crystal; symmetry; functional; average volume per atom [A^3/atom]
Pd₆Si; P4/mmm; LDA; 14.4